Calculated properties

With PBEsol, we obtain for NbNH (space group Pmn21) an average DOS within approximately ±0.2 eV of the Fermi level of 0.699 states/eV per atom.

With PBE, we obtain for rhombohedral Hf5Al2C3 (space group R-3m) (uniaxially strained by -3.6% along [11-20]) an average DOS within approximately ±0.2 eV of the Fermi level of 0.259 states/eV per atom, a strain energy of 20.48 meV/atom and a uniaxial normal stress (compression negative) of -11.60 GPa.

Calculations on trigonal CoIr2 (space group P-3m1) (biaxially strained by +1% in the (0001) plane) with PBEsol yield an average DOS within approximately ±0.2 eV of the Fermi level of 1.081 states/eV per atom, an average electron speed at the Fermi level of 4.531 10⁵ m/s, a spin polarization near the Fermi level of -18.63 %, a largest atomic spin magnetic moment of 1.586 Bohr magnetons, a strain energy of 5.749 meV/atom and an average in-plane normal stress (+ tensile, − compressive) of 7.244 GPa.

With r²SCAN+D3(BJ), we obtain for orthorhombic AgGaOS (space group Pmm2) (biaxially strained by -1.2% in the (010) plane) an average DOS within approximately ±0.2 eV of the Fermi level of 0.076 states/eV per atom.

With LDA, we obtain for rhombohedral PtNi3Si4 (space group R3) (pressure: 3 GPa) an average DOS within approximately ±0.2 eV of the Fermi level of 0.362 states/eV per atom.

Calculations on RuNiSi4 (space group R-3m) with LDA yield an average DOS within approximately ±0.2 eV of the Fermi level of 0.343 states/eV per atom.

Calculations on orthorhombic BaCaNI (space group Pmm2) (pressure: 4 GPa) with PBEsol yield an average DOS within approximately ±0.2 eV of the Fermi level of 0.090 states/eV per atom.

Calculations on Au3Pd4Sn2 (space group P-3m1) (on the lattice of Au3In4Sn2) with PBE yield an average DOS within approximately ±0.2 eV of the Fermi level of 0.441 states/eV per atom.

With r²SCAN, we obtain for monoclinic ordered PtGe0.25Si0.75 (space group Pm) (biaxially strained by -1.2% in the (100) plane) an average DOS within approximately ±0.2 eV of the Fermi level of 0.233 states/eV per atom, a strain energy of 4.255 meV/atom and an average in-plane normal stress (+ tensile, − compressive) of -3.546 GPa.

Calculations on monoclinic ScBN2 (space group C2/m) (biaxially strained by +1.2% in the (001) plane) with LDA yield an average DOS within approximately ±0.2 eV of the Fermi level of 0.120 states/eV per atom.

With WC, we obtain for monoclinic HfCoNi2Si4 (space group Pm) an average DOS within approximately ±0.2 eV of the Fermi level of 0.459 states/eV per atom.

With revPBE, we obtain for orthorhombic PdNiSi (space group Amm2) an average DOS within approximately ±0.2 eV of the Fermi level of 0.257 states/eV per atom.

Calculations on AgIn2 (space group R3m) with r²SCAN yield an average DOS within approximately ±0.2 eV of the Fermi level of 0.406 states/eV per atom.

Calculations on monoclinic SnSi2CGe2 (space group Cm) (ε_biax = +2.4% in the (001) plane, all other strains zero) with r²SCAN (remark: doubtful) yield an average DOS within approximately ±0.2 eV of the Fermi level of 0.107 states/eV per atom.

With PBE+D3(BJ), we obtain for rhombohedral FePSe3 (space group R-3) (pressure: 3 GPa) (remark: doubtful) an average DOS within approximately ±0.2 eV of the Fermi level of 0.507 states/eV per atom.

Calculations on rhombohedral IrPt (space group R-3m) with LDA yield an average DOS within approximately ±0.2 eV of the Fermi level of 1.302 states/eV per atom and an average electron speed at the Fermi level of 4.980 10⁵ m/s.

With r²SCAN, we obtain for cubic BaTaO3 (space group Pm-3m) (biaxially strained by +2% in the (111) plane) an average DOS within approximately ±0.2 eV of the Fermi level of 0.241 states/eV per atom, a strain energy of 10.07 meV/atom and an average in-plane normal stress (+ tensile, − compressive) of 6.047 GPa.

Calculations on hexagonal MoW6Co (space group P-6m2) with r²SCAN yield an average DOS within approximately ±0.2 eV of the Fermi level of 1.055 states/eV per atom, a spin polarization near the Fermi level of -25.88 % and a largest atomic spin magnetic moment of 1.649 Bohr magnetons.

With PBEsol, we obtain for AgCu5Sn2 (space group Pm) (-1% biaxial strain in the (010) plane) (remark: doubtful) an average DOS within approximately ±0.2 eV of the Fermi level of 0.272 states/eV per atom.

Calculations on monoclinic CoPt2NiGe4 (space group Pm) (uniaxially strained by +1.6% along [100]) with LDA yield an average DOS within approximately ±0.2 eV of the Fermi level of 0.367 states/eV per atom.

Calculations on In3Al (space group P-6m2) with revPBE yield an average DOS within approximately ±0.2 eV of the Fermi level of 0.470 states/eV per atom.

Calculations on HgGaSe2Br (space group P2/m) (on the lattice of CdGaSe2Br) with PBEsol (remark: doubtful) yield an average DOS within approximately ±0.2 eV of the Fermi level of 0.054 states/eV per atom.

With LDA, we obtain for monoclinic Hf3NbAlSi3 (space group Pm) an average DOS within approximately ±0.2 eV of the Fermi level of 0.243 states/eV per atom.

With LDA, we obtain for Ba2RuSnO6 (space group P4/mmm) (+1% biaxial strain in the (001) plane) an average DOS within approximately ±0.2 eV of the Fermi level of 0.478 states/eV per atom.